{"compound": "aluminum nitride (AlN)", "system": "oxygen interstitial, total spin moment of 1 μB in the -1 charge state and 0 μB in the -2 charge state, with a metastable structure in the -2 charge state", "method": "DD-r2SCAN", "remark": "one charge is never the lowest (negative U); such values missed their lab check", "vertical emission energy for radiative electron capture at charge state -1 [eV]": 1.15, "vertical optical transition energy for electron ionization at q = -2 [eV]": 4.71, "classical (Franck-Condon) emission energy for radiative hole capture at charge -2 [eV]": 1.94, "vertical photoionization energy for hole emission from charge state -1 [eV]": 5.50}
{"compound": "SiCl4 on Ni/Si-terminated NiSi(111) + 1.9 dmap/nm² precoverage", "system": "1.54 nm² cell, dmap: 1-dimethylamino-2-propoxide", "method": "rev-vdW-DF2", "remark": "this method missed its lab check on clean surfaces; the layer has a lower arrangement that the search missed", "chemisorption or physisorption energy (negative if bound) [eV]": -0.45}
{"compound": "a free-standing (100) film of 6 cation layers cut from polar orthorhombic (Pca21) HfO2", "system": "polar axis c, 1×2 cell, bare, doped with 1 Ce for Hf per 51 Å² cell, dopants in the outermost cation layer", "method": "r2SCAN on r2SCAN+rVV10 geometries", "remark": "not checked against measurements; includes a lasting rearrangement of the host", "Ce incorporation energy per Ce (fluorite CeO2 in, monoclinic HfO2 out) [eV per Ce]": -0.324, "ΔE_vac(doped) − ΔE_vac(undoped) with ΔE_vac taken as dopant-side face minus far face [eV]": -0.39}
{"compound": "clean rutile SnO2(110)", "system": "ordered monolayer of the alcohol C8H18O (R-OH → RO* + H*, R = octyl, H* on a surface anion), packing density 3.11 molecules/nm², 2 per supercell", "method": "rev-vdW-DF2", "remark": "not checked against measurements; sensitive to the slab's thickness", "ΔE_rxn per molecule (vs uncoated surface + gas, negative if favourable) [eV]": -2.26, "grafting energy per unit area from the vapour onto the ungrafted surface (negative = favourable) [eV/nm²]": -7.0}
{"compound": "monoclinic HfO2", "system": "pair made of niobium replacing hafnium and indium replacing hafnium, charge +1, spin 1/2, about C1 symmetry, nucleus: Nb with 7 O at 1.88 to 2.26 Å, part of the defect, 3.75 Å from the atom with the most spin", "method": "DD-PBE0 on HSE06 geometries", "∫(ρ↑ − ρ↓) dV over the atom's Voronoi cell [electrons]": -0.001}
{"compound": "SiBr2I2 adsorbate on Mo5Si3(110), Si-terminated", "method": "RPBE//rev-vdW-DF2", "remark": "the same calculation in rev-vdW-DF2 missed its lab check", "chemisorption or physisorption energy (negative if bound) [eV]": -0.62, "formation energy relative to HBr(g), SiH4(g), HI(g) and H2(g) [eV]": -3.09}
{"compound": "amorphous indium gallium zinc oxide with an atomic ratio of In:Ga:Zn = 1:3:2", "system": "In atom (with a share of the trapped electrons; neighbours O at 2.07, 2.19 and 2.20 Å; nearest metal Ga at 2.54 Å; 2.72 Å from the defect) at interstitial H (charge -1; as a hydroxyl; nearest metals Ga at 2.4 Å, Ga at 2.7 Å, Ga at 2.7 Å, In at 2.7 Å and In at 2.8 Å)", "method": "LAK on r2SCAN geometries", "remark": "such values missed their lab check, which had only other elements; a learned potential made the glass; metals trap two of the electrons, and in HSE06 such forms are almost never as stable as charge +1", "¹¹⁵In NQCC (C_Q) [MHz]": -461, "EFG asymmetry parameter η": 0.05}
{"compound": "intermetallic AuAl2", "space_group": "Fm-3m, #225", "system": "magnesium replacing gold", "method": "RPBE on r2SCAN geometries", "remark": "not checked against measurements", "dissolution energy of Mg with elemental bulk Mg and Au as reference states [eV]": 2.91}
{"compound": "elementary step cyclo[C(CH3)CH2CH2CH2CH2]* → cyclo[C(CH3)CH2CH2CH2CH]* + H* on ScSi(010) (Sc/Si termination, lattice parameters c < a < b)", "method": "r2SCAN+rVV10//rev-vdW-DF2", "remark": "the same calculation in rev-vdW-DF2 missed its lab check", "barrier height from the adsorbed reactant to the transition state [eV]": 0.85}
{"compound": "Ga2O3 in the amorphous state", "system": "Ga atom (bonded to 5 O at 1.84 to 2.11 Å), defect-free quenched configuration #7", "method": "LAK on r2SCAN geometries", "remark": "such values missed their lab check; a learned potential made the glass", "gallium-71 quadrupolar coupling C_Q [MHz]": -29.0}
{"compound": "pristine (-111) facet of m-ZrO2", "system": "surface O atom (bonded to 2 Zr, and to Ta of the adsorbate; 0.1 Å above the adsorbate-free surface's top heavy atom) beside intact adsorbed TaCl5, surface coverage 0.75 nm⁻²", "method": "r2SCAN on r2SCAN+rVV10 geometries", "ground-state q_Bader(O) [e]": -1.20, "Q_Bader of O (final state, incl. core-hole charge) [e]": -0.77}
{"compound": "Si", "system": "pair made of tin on a lattice site and selenium on a lattice site, charge +1, spin 1/2, about C3v symmetry, nucleus: Si with 4 Si at 2.35 to 2.36 Å, 3.87 Å from the atom with the most spin, mean of 3 alike", "method": "HSE06 hybrid DFT", "remark": "probably depends on the cell's size; the isotropic part lacks core polarization", "isotropic HFCC of ²⁹Si [MHz]": -7.79, "anisotropic ²⁹Si hyperfine constant b (A∥ = a + 2b) [MHz]": -0.59}
{"compound": "lithium-doped cubic rocksalt ZnO (4.17% of cation sites) with a compensating oxygen deficiency of 2.08% of the O sites", "system": "stress-free, Zn46Li2O47 SQS supercell, one configuration", "method": "HSE06 on r2SCAN+rVV10 geometries", "remark": "this method missed its lab check", "computed E_g (counting any defect levels) [eV]": 2.47}
{"compound": "hexagonal La2O3", "space_group": "P-3m1", "system": "Zr on La's site next to interstitial O, charge +1, at a 6-fold site of O, C1 symmetry, further mode above the host's phonon bands: the only one, largest on an O with 1 Zr, 3 La and 5 O as neighbours", "method": "r2SCAN meta-GGA", "harmonic wavenumber [cm^-1]": 614}
{"compound": "bilayer of GaSe-type GaInS2 (S-In-Ga-S from the bottom) on ZrS2 midway between AbC AccA and AbC BaaB stacking", "system": "stacking listed bottom to top, anions in uppercase, layers strained to a common in-plane lattice constant", "method": "optB86b-vdW", "remark": "not checked against measurements", "energy relative to AbC AccA stacking [meV per unit cell]": 19.42, "interlayer spacing d (between the facing atomic planes) [Å]": 3.093, "electrostatic potential offset between vacuum plateaus (top minus bottom) [mV]": 389.8}
{"compound": "complex of TaH4I with AlH2I formed when TaH3I2 and AlH3 exchange ligands in the gas phase", "system": "singlet state", "method": "ωB97X-D3(BJ)", "Ta–I distance (bond broken in the reaction) [Å]": 2.95, "Mayer bond index of the Ta-I bond that the reaction cleaves": 0.43, "Al–H distance (bond broken in the reaction) [Å]": 3.32, "Mayer bond index of the Al-H bond that the reaction cleaves": 0.00, "Ta-H bond distance (bond that forms during the reaction) [Å]": 1.75, "Mayer bond index of the Ta-H bond that the reaction creates": 0.97}
{"compound": "Hf(NH2)F* → HfF* + NH2* on Hf/N-terminated HfN(100)", "method": "rev-vdW-DF2", "remark": "this method missed its lab check", "barrier height from the adsorbed reactant to the transition state [eV]": 1.52}
{"compound": "a-InZnO (In:Zn = 5:1)", "system": "H atom (neighbours In at 1.86 Å (which has 5 O), In at 2.03 Å (5 O); nearest O at 2.44 and 2.53 Å) at interstitial H (charge -1; as H on metal; nearest metals In at 1.9 Å, In at 2.0 Å, Zn at 2.7 Å, In at 2.9 Å and In at 3.5 Å)", "method": "r2SCAN meta-GGA", "remark": "such values missed their lab check, which had only other elements; a learned potential made the glass; usually not the lowest form at this charge; includes a lasting rearrangement of the glass", "²H quadrupole coupling constant C_Q [MHz]": 0.059, "EFG asymmetry parameter η": 0.13}
{"compound": "Ru diffusion along the Σ9 (221)[1-10] symmetric tilt grain boundary in fcc Ir", "method": "DFT (PBEsol)", "remark": "the same calculation in r2SCAN missed its lab check", "total activation energy for diffusion along [1-10] [eV]": 3.17, "total activation energy for diffusion along [11-4] [eV]": 3.36}
{"compound": "one Mg atom on free-standing monolayer 1H-MoSe2 with a vacancy of one Mo and three of its Se neighbours (cut from the upper face)", "system": "where it lands from above", "method": "r2SCAN+rVV10", "remark": "this method missed its lab check", "height relative to the layer mid-plane (negative below) [Å]": 0.47}
{"compound": "a-GaZnO (Ga:Zn = 1:5)", "system": "O atom (bonded to 1 Ga and 2 Zn; 3.88 Å from the defect) at interstitial H (charge +1; as a hydroxyl; nearest metals Zn at 2.3 Å, Zn at 2.3 Å, Zn at 2.5 Å, Zn at 2.6 Å and Zn at 2.6 Å)", "method": "LAK on r2SCAN geometries", "remark": "such values missed their lab check; a learned potential made the glass", "¹⁷O C_Q [MHz]": 3.40}
{"compound": "amorphous indium gallium zinc oxide with an atomic ratio of In:Ga:Zn = 1:2:1", "system": "O atom (bonded to 1 In, 1 Ga and 1 Zn; 3.92 Å from the defect) at an O vacancy with one H 3.9 Å away (charge -1; as H on metal; the missing O was bonded to 1 In and 2 Ga; the metals nearest to the vacant site are In at 1.4 Å, Ga at 1.7 Å, Zn at 2.2 Å, Ga at 2.8 Å and Zn at 3.6 Å)", "method": "r2SCAN meta-GGA", "remark": "not checked against measurements; a learned potential made the glass; metals trap two of the electrons, and in HSE06 such forms are almost never as stable as charge +1; without the cell's charged background, about 0.2 eV higher per unit of positive charge; with the core hole its sign may differ", "initial-state O 1s core-level binding energy shift relative to the O average in the defect-free film [eV]": -0.17, "initial-state O 1s core-level shift (CLS) from the same atom's binding energy in the pristine structure [eV]": -0.16}
{"compound": "tetragonal GeO2", "system": "copper replacing germanium, charge 0, spin 3/2, about Cs symmetry, nucleus: O with 3 Ge at 1.87 to 1.93 Å, 4.44 Å from the atom with the most spin, mean of 2 alike", "method": "PBEsol on HSE06 geometries", "remark": "not a gapped ground state in this method", "isotropic ¹⁷O HFCC [MHz]": -1.24, "¹⁷O anisotropic HFCC A_aniso (A∥ = A_iso + 2A_aniso) [MHz]": -2.19, "¹⁷O quadrupole coupling constant [MHz]": 7.25, "∫(ρ↑ − ρ↓) dV over the atom's Voronoi cell [electrons]": 0.038}
{"compound": "W-decorated Σ9 (114)[1-10] symmetric tilt grain boundary in fcc Rh", "system": "with 0.82 solute atoms per square nanometre", "method": "RPBE", "remark": "the same calculation in r2SCAN missed its lab check", "solute segregation energy from its most stable site in bulk Rh to the most favourable segregation site (negative for exothermic segregation) [eV]": -0.14}
{"compound": "amorphous InGaZnO4 with 6.9 OH/nm²", "system": "band of the Mo-Cl stretch of Cl bonded to Mo (mixed with the In-O stretch of OH bonded to Ga and In; one mode per cell) at the reacting site before the step O-MoO2Cl* + H2O → O-MoO2(OH)* + HCl (earlier: MoO2Cl2 binds at O-H and loses Cl as HCl), cell area 1.2 nm²", "method": "r2SCAN+rVV10", "remark": "one small patch, and a learned potential made the glass", "mean bond distance of the stretching bonds [Å]": 2.338, "axial component of the bond's Cartesian interatomic force constant [eV/Å²]": 10.7}
{"compound": "BN", "space_group": "F-43m, #216", "system": "pair made of oxygen replacing nitrogen and carbon replacing boron, charge -1, spin 1/2, about Cs symmetry, nucleus: N with 3 B at 1.48 to 1.49 Å, 2.32 Å from the atom with the most spin", "method": "HSE06 hybrid DFT", "nitrogen-14 hyperfine interaction tensor eigenvalue closest to zero [MHz]": 27.3, "intermediate-magnitude principal value of the ¹⁴N hyperfine tensor [MHz]": 27.3, "¹⁴N hyperfine A-tensor eigenvalue with the largest absolute value [MHz]": 41.0, "core-polarization correction to the ¹⁴N Fermi-contact hyperfine coupling [MHz]": -3.88}
{"compound": "clean c-TaN(100) with a distorted structure", "system": "F atom (bonded to C, and to Ta of the surface) of intact adsorbed CHF3, surface coverage 0.65 nm⁻²", "method": "r2SCAN ΔSCF on r2SCAN+rVV10 geometries", "remark": "not checked against measurements; the thin slab distorts; the surface is metastable, as it has a lower form; the slab is probably too thin, so it may be 0.4 eV off", "F 1s binding energy shift relative to F bonded to C in gas-phase CHF3 (work function of the adsorbate-free surface added) [eV]": -1.99, "F 1s BE shift, initial-state part (adsorbate-free surface WF added, reference: F bonded to C in gas-phase CHF3) [eV]": 0.99, "electronic relaxation part of the work-function-corrected fluorine 1s XPS shift vs. F attached to C in CHF3 vapour (Φ of the adsorbate-free surface added) [eV]": -2.98}
{"compound": "α-Al2O3", "space_group": "R-3c, #167", "system": "pair made of lanthanum replacing aluminum and germanium replacing aluminum, in the q = -1 charge state", "method": "r2SCAN meta-GGA", "QTAIM charge of a single O atom 2.9 Å away from the defect centre [e]": -1.61, "QTAIM charge of a single O atom 3.0 Å away from the defect centre [e]": -1.63, "QTAIM charge of a single O atom 3.5 Å away from the defect centre [e]": -1.59, "average net Bader charge of 2 oxygen atoms at a distance of 3.6 Å from the defect centre [e]": -1.62, "QTAIM charge of a single O atom 4.1 Å away from the defect centre [e]": -1.64, "QTAIM charge of a single Al atom 4.1 Å away from the defect centre [e]": 2.52}
{"compound": "reaction MoCp2Cl2* → MoCpCl2* + (Cp)* on Mo(110) precovered with 14.3 Zn per nm²", "system": "surface cell area 1.75 nm²", "method": "harmonic transition-state theory on optB88-vdW//rev-vdW-DF2", "remark": "the same calculation in rev-vdW-DF2 missed its lab check on clean surfaces' barriers; the path may rise further; only an estimate, as no saddle converged; may be too fast, as any rise to the separated fragments isn't counted", "decadic logarithm of the forward rate coefficient in s⁻¹ at 200 °C": -1.7, "decadic logarithm of the forward rate coefficient in s⁻¹ at 300 °C": 0.9, "decadic logarithm of the forward rate coefficient in s⁻¹ at 400 °C": 2.8, "reactive sticking coefficient at 300 °C (log10)": -4.6}
{"compound": "cleavage by HF jointly with H3O⁺ in water of the Si-O bond linking Si(CH2Cl)(CH3)2 and OSiH3 in a cluster model of a silylated oxide or low-k film", "system": "3 extra explicit H2O, [preassociated etchant] = 1 M, direct route, no adduct", "method": "r2SCAN-D4/SMD//B3LYP-D4", "remark": "this method missed its lab check", "Gibbs free energy barrier at 25 °C (largest rise from the reactants or any preceding minimum) [kJ mol⁻¹]": 81.2, "base-10 logarithm of the per-bond Eyring rate in s⁻¹ at 25 °C and a pre-associated etchant concentration of 1 mol L⁻¹": -1.4}
{"compound": "non-crystalline Si2N2O with 1.7 NH2, 3.4 OH and 3.4 NH terminations per nm²", "system": "F atom (in C5HF6O2, which has no bond to the surface; bonded to C; one of 6 alike) of reacted hexafluoroacetylacetone (enol) (split into C5HF6O2 (with no bond to the surface) and H (on N)), surface coverage 0.85 nm⁻²", "method": "r2SCAN ΔSCF on r2SCAN+rVV10 geometries", "remark": "not checked against measurements; one small patch, and a learned potential made the glass; the surface is metastable, as it has a lower form; other products may be lower", "core-level F 1s binding-energy shift relative to F bonded to C in gaseous Hhfac, a mean over 6 such atoms [eV]": -1.97, "initial-state part of the F 1s shift (relative to F bonded to C in gaseous Hhfac, a mean over 6 such atoms) [eV]": -1.24, "final-state (screening) part of the F 1s shift (relative to F bonded to C in gaseous Hhfac, a mean over 6 such atoms) [eV]": -0.73}
{"compound": "hafnium zirconium oxide (HfZrO4)", "space_group": "Pc, #7", "system": "pair made of tungsten replacing hafnium and gallium replacing hafnium, polar orthorhombic phase, Hf and Zr in alternate (001) planes, charge 0, spin 1/2, about C1 symmetry, nucleus: Zr with 7 O at 2.02 to 2.32 Å, 3.46 Å from the atom with the most spin", "method": "HSE06 hybrid DFT", "∫(ρ↑ − ρ↓) dV over the atom's Voronoi cell [electrons]": 0.003, "N_s↑ − N_s↓ in the atom's PAW sphere [electrons]": 0.002, "N_d↑ − N_d↓ in the atom's PAW sphere [electrons]": 0.002}